Calculations on the reaction Si2H6* → SiH3SiH2* + H* on Si-terminated C54-TiSi2(111) precovered with 3.7 N(CH3)2 per nm² (1.36 nm² cell) with RPBE//rev-vdW-DF2 (remark: not checked against measurements; an adsorbed state may be short-lived; it may split as it lands) yield a reaction energy (each species adsorbed separately) of 0.44 eV. Calculations on a Ga atom (bonded to 4 O at 1.81 to 1.87 Å) (the higher in coupling of 2 such) in amorphous InGaZnO4 (defect-free, quenched sample 4) with HSE06 on r2SCAN geometries (remark: such values missed their lab check; a learned potential made the glass) yield a quadrupole coupling C_Q of ⁷¹Ga of 17.9 MHz. Calculations on an isolated pair of neutral K and Tc atoms (lowest electronic state found, head-on collision, by centre-of-mass energy) with scalar-relativistic PBE0 (remark: not checked against measurements) yield a distance of closest approach (at 1000 eV) of 0.567 Å and a distance of closest approach (at 3000 eV) of 0.3882 Å. With ωB97M-V/SMD//B3LYP-D4 with no outer waters, we obtain for aqueous [PbCl3]⁻ (trigonal pyramidal, singlet) a Wiberg bond order from Pb to Cl of 0.57. With HSE06//r2SCAN+rVV10, we obtain for H/Ge(100), coverage 12.5 H nm⁻², adsorbed on the clean p(2×2) buckled-dimer reconstruction (periodic surface cell, 1.28 nm² in area) (remark: a rebuilt layer, which a real surface needn't reach; r2SCAN+rVV10 missed its lab check on level shifts) a highest occupied level of the slab (relative to vacuum) of -5.10 eV and a lowest unoccupied level of the slab (relative to vacuum) of -3.10 eV. With HSE06 on r2SCAN geometries, we obtain for an In atom (bonded to 6 O; 3.89 Å from the defect) at an O vacancy (charge 0; the missing O was bonded to 1 In and 3 Ga; nearest metals In at 1.5 Å, Ga at 1.6 Å, Ga at 2.7 Å, Ga at 2.7 Å and Ga at 3.1 Å) in amorphous In-Ga-O with In:Ga = 1:1 (remark: such values missed their lab check, which had only other elements; a learned potential made the glass; includes a lasting rearrangement of the glass) a quadrupole coupling C_Q of ¹¹⁵In of -192 MHz. Calculations on the complex formed by Ti incorporated on the Si sublattice and a N vacancy in beta-trisilicon tetranitride (charge 0, spin 1/2, on the N site with 3 Si at a mean 1.73 Å, about Cs symmetry, nucleus: Si with 4 N at 1.70 to 1.75 Å, 2.96 Å from the atom with the most spin, mean of 2 alike) with HSE06 yield a net spin on the atom (in its Voronoi cell) of 0.003 electrons, a net s spin on the atom (in its PAW sphere) of 0.002 electrons and a net p spin on the atom (in its PAW sphere) of 0.002 electrons. With r2SCAN+rVV10, we obtain for the band of the symmetric C-H stretch of CH3 bonded to C (one mode per cell) at the reacting site after the step O-H* + Si(nPr)(OMe)3 → O-Si(nPr)(OMe)2* + MeOH on a-SiO2 (4.1 OH/nm²) (computational cell 1.5 nm² in area) (remark: one small patch, and a learned potential made the glass; the product may have lower forms) a mean length of the stretching bonds of 1.093 Å and a Cartesian force constant between the bond's two atoms (along the bond) of 29.7 eV/Å². With scalar-relativistic LDA, we obtain for a two-atom system of uncharged Li and Ar in free space (lowest electronic state found, head-on collision, vs. center-of-mass energy) (remark: not checked against measurements) a distance of closest approach (at 1 eV) of 1.757 Å, a distance of closest approach (at 3 eV) of 1.510 Å, a distance of closest approach (at 10 eV) of 1.228 Å, a distance of closest approach (at 30 eV) of 0.949 Å, a distance of closest approach (at 100 eV) of 0.620 Å and a distance of closest approach (at 300 eV) of 0.4116 Å. With B2GP-PLYP-D3(BJ)//ωB97X-D3(BJ), we obtain for gaseous GeClI3 (name: chlorotriiodogermane) (remark: not checked against measurements; probably a little low, as the bonds to iodine come out too short) a vertical electron affinity of 1.54 eV and an anion vertical detachment energy of 2.99 eV. Calculations on Cr incorporated on the Ta sublattice in theta-tantalum(III) nitride (No. 187) with RPBE (remark: not checked against measurements) yield a lowest principal value of the elastic dipole (positive if it expands the crystal) of -13.1 eV, a middle principal value of the elastic dipole (positive if it expands the crystal) of -7.9 eV and a highest principal value of the elastic dipole (positive if it expands the crystal) of -7.9 eV. Calculations on a Zn atom (bonded to 4 O; 3.32 Å from the defect) at interstitial H (charge -1; as H on metal; nearest metals Zn at 1.7 Å, In at 1.8 Å, Ga at 2.8 Å, In at 3.2 Å and Zn at 3.2 Å) in a-In–Ga–Zn–O with cation ratio In:Ga:Zn = 1:3:2 with r2SCAN (remark: not checked against measurements; a learned potential made the glass; the structure isn't a minimum in HSE06; usually not the lowest form at this charge; without the cell's charged background, about 0.2 eV higher per unit of positive charge; with the core hole its sign may differ) yield an initial-state Zn 1s binding-energy shift (relative to its element's mean in the defect-free film) of 0.26 eV and an initial-state Zn 1s binding-energy shift (relative to the same atom without the defect) of 0.08 eV.